Simulation summary

a near-interface N dangling bond back-bonded to three Ga for Si3N4 on polar GaN faces (0.8 Å into the GaN from interface 2, the N face, (000-1), of GaN against Si3N4, total charge 0, reaction: N-H + H′2 → N-H′ + HH′) was studied in r2SCAN+rVV10 (remark: one path at one site in one model; not checked against measurements), where its energy of the initial state relative to the neutral passivated site alone and H2 in the gas equals 0.01 eV and its energy of the final state relative to the neutral passivated site alone and H2 in the gas equals 0.01 eV.
Within harmonic transition-state theory on optB88-vdW//rev-vdW-DF2, the reaction CH2CCCHCHC* → CHCCCHCHC* + H* on Ir(211) (remark: the same calculation in rev-vdW-DF2 missed its lab check on barriers) is found to have a log10 of the forward rate constant in s⁻¹ (200 °C) of 7.2, a log10 of the forward rate constant in s⁻¹ (300 °C) of 8.4, a log10 of the forward rate constant in s⁻¹ (400 °C) of 9.2 and a log10 of the backward rate constant in s⁻¹ (300 °C, per site at unit coverages) of 4.2.
Within HSE06 hybrid DFT, (O2)_i in a-InZnO (In:Zn = 5:1) (at a site beside a void where it rests at charge 0 as a triplet O2 molecule, with O bonded to In at 2.37 Å, In at 2.44 Å, and O bonded to no metal, Fermi level at the conduction band minimum, against O2 gas) (remark: a learned potential made the glass; not checked against measurements, and a related check on crystals missed; without dispersion; one site in one model) is found to have a formation energy (charge 0) of 1.18 eV and a formation energy (charge -2) of 1.12 eV.
A Ga atom (bonded to 4 O; 2.93 Å from the defect) at interstitial H (charge -1; as a hydroxyl; nearest metals Zn at 2.6 Å, In at 2.8 Å, Ga at 2.9 Å, Ga at 2.9 Å and In at 3.1 Å) in amorphous InGaZnO4 of low density (5.53 g/cm³) was studied in LAK on r2SCAN geometries (remark: such values missed their lab check; a learned potential made the glass; it may ionize in a larger cell; metals trap two of the electrons, and in HSE06 such forms are almost never as stable as charge +1), where its quadrupole coupling C_Q of ⁷¹Ga equals -24.9 MHz.
Within rev-vdW-DF2, an ordered monolayer of the thiol C8H18S (R-SH → RS* + ½ H2, R = octyl) on clean Ag(111) single-crystal surface (4.63 molecules/nm², 1 per cell) (remark: not checked against measurements) is found to have a work function of the uncoated surface of 4.77 eV.
Within r2SCAN meta-GGA, wurtzite Al0.67Sc0.33N with Ca on 6.25% of the cation sites and compensating vacancies on 2.08% of the N sites (stress-free, one quasi-random Al29Sc16Ca3N47 cell) is found to have a static permittivity perpendicular to c (at fixed strain) of 10.10 and a static permittivity along c (at fixed strain) of 14.06.
CHOH* dissociation into CH* and OH* on the N/Ti-terminated TiN(100) surface was studied in RPBE//rev-vdW-DF2, where its activation barrier from the adsorbed reactant equals 0.31 eV.
Within HSE06 hybrid DFT, RbGa7 (R-3m) (r2SCAN structure) is found to have a ballistic conductance per area (across the (0001) plane) of 0.0526 ×10¹⁵ S/m², a ballistic conductance per area (across the (10-10) plane) of 0.181 ×10¹⁵ S/m², a ballistic conductance per area (across the (11-20) plane) of 0.183 ×10¹⁵ S/m² and a ballistic conductance per area (across the (10-11) plane) of 0.177 ×10¹⁵ S/m².
Substitutional Nb on the Mo site at the maximum of the generalized stacking fault energy (GSFE) curve for 1/2[1-11] slip on the (110) plane in Mo (Im-3m, no. 229) was studied in RPBE on r2SCAN geometries (remark: not checked against measurements), where its segregation energy (on the site nearest the fault plane, negative if bound) equals -0.009 eV.
Within HSE06+rVV10 on r2SCAN+rVV10 geometries, one rhodium atom on an unsupported, defect-free monolayer of 1T-PtS2 (remark: not checked against measurements; may not be converged; a trap on the path costs more to leave) is found to have a barrier to pass through the sheet from where it lands of 2.67 eV.
Within DFT (PBEsol), a 5-atom Au cluster on Ru(0001), with a quarter layer of O in hcp hollows (2×2) (unreacted with the surface) (remark: the same calculation in r2SCAN+rVV10 missed its lab check; a larger cell may hold a lower, longer shape) is found to have an energy of the heaped or upright form less the flat-lying form of 0.26 eV.
Within rev-vdW-DF2, the reaction ZrI4* → ZrI3* + I* on Si-terminated ZrSi2(021) (axes c < a < b) (remark: this method puts whole depositions too far uphill) is found to have a reaction energy (each species adsorbed separately) of -0.94 eV.
the gas-phase reaction AlHBr2 → AlBr2 + H was studied in PBE0-D3(BJ), where its Al-H distance to the leaving ligand in the reactant equals 1.564 Å, its total Wiberg-Mayer bond order to the leaving ligand equals 0.88, its relaxed force constant of the bond that breaks equals 228 N/m, its Bader charge on the leaving ligand in the reactant equals -0.69 e and its electronic dissociation energy to unrelaxed fragments equals 337 kJ/mol.
Within ωB97M-V//ωB97X-D3(BJ), NH2⁻ formation from PH2(NH2) by gas-phase DEA with loss of neutral PH2 (remark: not checked against measurements) is found to have a thermochemical threshold energy at 0 K of 2.60 eV.
B-substituted Al0.75Sc0.25N in the layered hexagonal phase, kept flat, with B at 8.33% cation-site occupancy (-2% biaxial strain relative to the wurtzite phase's (0001) plane, one Al32Sc12B4N48 SQS cell) was studied in DFT (PBEsol) (remark: not checked against measurements), where its energy relative to the wurtzite film equals 261.3 meV per formula unit.
the reaction Al(CH3)3(g) + RuO4(g) → RuAl(s) + 3/2 C2H6(g) + 2 O2(g) was studied in optB88-vdW//rev-vdW-DF2 (remark: this method missed its lab check, putting depositions too far uphill), where its electronic reaction energy equals 1.40 eV, its reaction free energy with each gas at 1 bar (200 °C) equals 0.80 eV, its reaction free energy with each gas at 1 bar (300 °C) equals 0.65 eV and its reaction free energy with each gas at 1 bar (400 °C) equals 0.52 eV.
Na replacing Hf in monoclinic HfO2 (P2_1/c, no. 14) (charge -2, spin 1/2, about C1 symmetry, nucleus: Na with 7 O at 2.20 to 2.45 Å, part of the defect, 2.36 Å from the atom with the most spin) was studied in HSE06 hybrid DFT (remark: this charge is never the stable one), where its quadrupole coupling eQVzz/h of ²³Na equals 3.72 MHz, its field-gradient asymmetry η equals 0.60, its net spin on the atom (in its Voronoi cell) equals 0.010 electrons, its net s spin on the atom (in its PAW sphere) equals 0.001 electrons and its net p spin on the atom (in its PAW sphere) equals 0.002 electrons.
polar Pca2₁ orthorhombic ZrO2 ((001)-oriented film, ε = -1% (biaxial), monodomain, x1 along the long cell axis, x3 along P referenced to fluorite) was studied in r2SCAN meta-GGA (remark: not checked against measurements), where its elastic constant C11 equals 402 GPa, its elastic constant C22 equals 395 GPa, its elastic constant C33 equals 396 GPa, its elastic constant C23 equals 137 GPa, its elastic constant C13 equals 120 GPa and its elastic constant C12 equals 166 GPa.
a Si monovacancy near the interface between Si4O5N2 and Si(001) (d = 8.9 Å into Si from interface 2, 4 bonded Si neighbours) was studied in HSE06 hybrid DFT (remark: one site in one model; one charge is only metastable; a nearby site is lower; a lower state of another sort isn't counted; this method missed its lab check), where its transition level above valence band of Si (+2/+1) equals -0.06 eV, its transition level below conduction band of Si (+2/+1) equals 1.19 eV, its transition level above valence band of amorphous Si4O5N2 (+2/+1) equals 2.12 eV and its transition level below conduction band of amorphous Si4O5N2 (+2/+1) equals 3.88 eV.
Within transition-state theory on rev-vdW-DF2//r2SCAN+rVV10, the reaction [C5H7O2]* + Hf(NMe2)4 → NMe2* + [C5H7O2]Hf(NMe2)3* (Hf(NMe2)4 = tetrakis(dimethylamido)hafnium) at a full inhibitor layer of acetylacetone (enol) (bound by Hacac + OH* → C5H7O2* + H2O; 2.0 per nm²), less one molecule per cell, on amorphous TiO2 with 4.1 OH per nm² (1.46 nm² cell, gas at 10 Pa) (remark: not checked against measurements; from a constrained structure, not a true saddle; one patch of a glass that a learned potential made; the product can fall back, so it assumes a further step that takes 1 s; with estimated vibrations) is found to have a log10 of the net rate per site in s⁻¹, ignoring competing reactions (150 °C) of -9.2, a log10 of the net rate per site in s⁻¹, ignoring competing reactions (250 °C) of -11.2 and a log10 of the net rate per site in s⁻¹, ignoring competing reactions (350 °C) of -12.7.
The reaction N-H* + MoO2Cl2 → N-MoO2Cl* + HCl at a full inhibitor layer of 2,2,6,6-tetramethyl-3,5-heptanedione (enol) (bound by Hthd + NH2* → C11H19O2* + NH3; 1.7 per nm²) on non-crystalline Si3N4 with 4.3 surface NH2 and 4.3 surface NH per square nanometer (surface cell area 1.16 nm²) was studied in optB88-vdW//r2SCAN+rVV10 (remark: not checked against measurements; its edge-sharing tetrahedra may be unusually reactive; one patch of a glass that a learned potential made; the slab has a lower form), where its reaction energy (from the separated reactants to the separated products) equals 1.03 eV.
Within r2SCAN meta-GGA, a Ga atom (bonded to 4 O at 1.86 to 1.89 Å) in a-InGaZnO (In:Ga:Zn = 1:3:2) (pristine, quenched model 7) (remark: such values missed their lab check; a learned potential made the glass) is found to have a quadrupole coupling C_Q of ⁷¹Ga of -11.8 MHz and a field-gradient asymmetry η of 0.74.
The etch step (*Si)3Si• + COF2(g) → (*Si)3SiF + COF(g) (the dangling bond taking F from COF2) on Si(111), with one F on each top Si atom (1.15 nm² cell) was studied in rev-vdW-DF2//r2SCAN+rVV10 (remark: not checked against measurements), where its adsorption energy before reaction (negative if bound) equals -0.23 eV, its reaction energy (from the separated reactants to the separated products) equals -0.40 eV, its reaction energy (from the separated reactants to the adsorbed products, before desorption) equals -0.51 eV and its desorption energy of the gaseous product equals 0.11 eV.
An O atom (bonded to 4 In; 3.42 Å from the defect) at an O vacancy (charge +2; the missing O was bonded to 3 In; nearest metals In at 2.2 Å, In at 2.2 Å, In at 2.8 Å, In at 3.3 Å and In at 3.6 Å) in amorphous In-Zn-O with In:Zn = 2:1 was studied in r2SCAN meta-GGA (remark: such values missed their lab check; a learned potential made the glass; includes a lasting rearrangement of the glass), where its quadrupole coupling C_Q of ¹⁷O equals -1.95 MHz and its field-gradient asymmetry η equals 0.24.
Within scalar-relativistic MP2, an isolated pair of neutral Ti and Pb atoms (lowest electronic state found, head-on collision, by centre-of-mass energy) (remark: not checked against measurements; lacks spin-orbit coupling, which matters here) is found to have a distance of closest approach (at 1 eV) of 1.987 Å, a distance of closest approach (at 3 eV) of 1.880 Å, a distance of closest approach (at 30 eV) of 1.467 Å and a distance of closest approach (at 100 eV) of 1.160 Å.
Within r2SCAN on r2SCAN+rVV10 geometries, an N atom (bonded to 2 H and N, and to Al of the surface) of intact adsorbed N2H4 on bare (0001) surface of α-Al2O3 (coverage 0.73 × 10¹⁴ cm⁻²) is found to have a Bader charge of N (ground state) of -0.98 e, a Bader charge of N (with the core hole, counting its charge) of -1.03 e and an adsorbate's gain of Bader electrons with the core hole (which overstates the charge transfer) of 0.12.
Within r2SCAN+rVV10, a free-standing α-PbO2-type (Pbcn) GeO2(110) slab with 5 cation layers (hkl relative to a 4.3 Å × 5.3 Å × 4.8 Å cell, unpassivated) (remark: not checked against measurements) is found to have a surface energy (mean of both faces) of 1.71 J/m², an energy relative to the bulk rutile (P42/mnm) phase of 448.0 meV per cation, an energy of the crystal that it was cut from relative to the bulk rutile (P42/mnm) phase of 99.7 meV per cation and a magnitude of the difference between its faces' vacuum levels of 0.01 eV.
Within DLPNO-CCSD(T)/CBS//B3LYP-D4 plus ωB97M-V/SMD solvation with no outer waters, [ReO3(OH)(H2O)](aq) + H2O2(aq) = [ReO2(O2)(OH)(H2O)](aq) + H2O (ligand, in any protonation state: peroxide) (remark: not checked against measurements, and ωB97M-V/SMD's mean absolute error on binding constants is 8.1 log units) is found to have a log10 of the equilibrium constant at 25 °C of -3.7.
Interstitial O in ZrHfO4 (Pc, no. 7) (polar orthorhombic phase, Hf and Zr in alternate (001) planes, charge -1, spin 1/2, about C1 symmetry, nucleus: O with 2 Hf at 2.02 to 2.10 Å and 1 Zr at 2.24 Å, 3.92 Å from the atom with the most spin) was studied in HSE06 hybrid DFT (remark: this charge is never the stable one), where its principal ¹⁷O hyperfine value (smallest in size) equals 0.89 MHz, its principal ¹⁷O hyperfine value (middle in size) equals 1.02 MHz, its principal ¹⁷O hyperfine value (largest in size) equals -8.33 MHz and its core-polarization part of the isotropic ¹⁷O hyperfine coupling equals 2.34 MHz.
C2H2 adsorbed on Al-terminated θ-CuAl2(001) was studied in rev-vdW-DF2, where its zero-point energy change on adsorption equals 0.07 eV, its net Bader charge on the adsorbate equals -1.79 e, its work function change on adsorption (one adsorbate per 1.46 nm²) equals -0.09 eV and its highest harmonic wavenumber of the adsorbate equals 2953 cm-1.
Within ωB97M-V//ωB97X-D3(BJ), gas-phase Ru(CO)3(OH2) fragmentation yielding Ru(CO)2(OH2) and CO (remark: not checked against measurements) is found to have a bond dissociation energy at 0 K of 1.44 eV.
SrTiO3 (Pm-3m) (cubic perovskite structure, in tension along [100], other stresses relaxed) was studied in RPBE (remark: not checked against measurements; in r2SCAN the structure is unstable, or nearly so, even before it's strained; earlier instabilities weren't tested), where its engineering tensile strain at the peak stress equals 22.5 %.